First-principles data

trisilylamine adsorbed on a free monolayer of h-BN, coverage 0.74 per nm², intact | r2SCAN+rVV10 | Bader charge on the adsorbate (net, positive for electron loss): 0.00 e | vacuum level shift upon adsorption: 0.08 eV
Mo(C6H6)2 adsorbed on bare Cu2O(111), coverage 0.81 per nm², intact | r2SCAN+rVV10 (remark: at best metastable, as a reacted form is lower in r2SCAN+rVV10) | Bader charge on the adsorbate (net, positive for electron loss): 0.08 e | vacuum level shift upon adsorption: -1.11 eV